Calculated properties

With DFT-HSE06, we obtain for ZrO₂:(Gd,F) in the polar Pca2₁ phase, 12.5% cation-site Gd and 6.25% anion-site F (no applied stress, random alloy modelled by one Zr₂₈Gd₄O₆₀F₄ SQS, single-domain, axis convention: 1 the longest axis, 3 parallel to P on the fluorite-referenced branch) (remark: not checked against measurements) an elastic modulus C44 of 80 GPa, an elastic modulus C55 of 72 GPa and an elastic modulus C66 of 104 GPa.

With r²SCAN+rVV10, we obtain for SiH₂Cl₂ adsorbed on hydroxylated rutile SnO₂(110), with 4.7 terminal OH and 4.7 bridging OH per nm² (undissociated, 0.78 molecules/nm²) a distortion energy of the surface on adsorption of 0.00 eV, an adsorbate deformation energy of 0.00 eV, an interaction term of the adsorption energy, with adsorbate and surface in their deformed geometries of -0.44 eV, a nonlocal correlation contribution to the adsorption energy (dispersion) of -0.29 eV, a ΔZPVE upon adsorption of 0.02 eV and a maximum harmonic frequency of the adsorbate of 2307 1/cm.

Calculations on one Ne atom in hydrogenated a-SiCN containing 39 atom % H (Si₃₆N₂₂C₂₈H₅₄ supercell) (most stable location in one simulation box, center-to-nearest-atom distance in undisturbed glass: 2.41 Å, shortest contact: Ne···H 2.54 Å) with r²SCAN on r²SCAN+rVV10 geometries (remark: not checked against measurements; the glass is a bond-switching model) yield a dissolution energy (referenced to the free gas, negative if favorable) of -0.04 eV.

Calculations on decomposition of adsorbed MoN(CO) to adsorbed MoN and adsorbed CO on the Mo(110) surface with optB88-vdW//rev-vdW-DF2 (remark: this method puts whole depositions too far uphill) yield a Δ_rE for separately adsorbed species of 0.60 eV.

With PBE0-D3(BJ)/SMD//B3LYP-D4, we obtain for the breaking of the silicon-silicon bond in Si(SiH₃)(OH)₂-SiH₃ (a molecular model of silicon) by HCl under aqueous conditions (direct mechanism with no adduct intermediate, 3 additional explicit waters, preformed etchant complex at 1 mol/L) (remark: this method missed its lab check) a Gibbs free energy of activation ΔG‡ at 25 °C for the greatest climb from the reactants or any previously reached minimum of 108.1 kJ/mol and a log10(k_Eyring/s⁻¹) per bond at 25 °C with 1 mol/L pre-associated etchant of -6.1.

Calculations on polar orthorhombic ZrO₂ whose cation sites are 6.25% La and 3.12% Si, with 1.56% of the O sites vacant to compensate (no applied stress, random alloy modelled by one Zr₂₉La₂SiO₆₃ SQS, single-domain, axis convention: 1 the longest axis, 3 parallel to P on the fluorite-referenced branch) with DFT-r2SCAN (remark: not checked against measurements; the polar phase is strongly distorted; uncertain, as one strain is very soft) yield a piezoelectric charge constant d33 of -7.3 pm/V, a piezoelectric charge constant d31 of -90.4 pm/V, a piezoelectric charge constant d32 of -35.6 pm/V, a piezoelectric charge constant d15 of 593.1 pm/V and a piezoelectric charge constant d24 of 722.5 pm/V.

Calculations on the surface step Ti(NH)Br₃* + H* → Ti(NH)Br₂* + HBr* on the N/Ti-terminated (100) face of TiN with harmonic transition-state theory on optB88-vdW//rev-vdW-DF2 (remark: the same calculation in rev-vdW-DF2 missed its lab check on barriers; freeing the products takes more than this barrier; a reactant or product has no intact minimum) yield a log10 of the forward rate constant in s⁻¹ at 200 °C, per site at unit coverages of -6.3, a log10 of the forward rate constant in s⁻¹ at 300 °C, per site at unit coverages of -2.8 and a log10 of the forward rate constant in s⁻¹ at 400 °C, per site at unit coverages of -0.3.

With harmonic transition-state theory on r²SCAN+rVV10//rev-vdW-DF2, we obtain for the reaction Ru(chd)(CO)3* → Ru(cyclo[CH2CHCHCHCHCH])(CO)3* + H* on Ru(0001) precovered with 3.8 NH per nm² (1.59 nm² cell, chd: 1,3-cyclohexadiene) (remark: the same calculation in rev-vdW-DF2 missed its lab check on clean surfaces' barriers; may be too fast, as any rise to the separated fragments isn't counted) a log10 of the forward rate constant in s⁻¹ at 200 °C of 9.2, a log10 of the forward rate constant in s⁻¹ at 300 °C of 10.0, a log10 of the forward rate constant in s⁻¹ at 400 °C of 10.6 and a log10 γ (reaction probability per gas-phase collision with the surface, no blocking by the layer, 300 °C) of 0.0.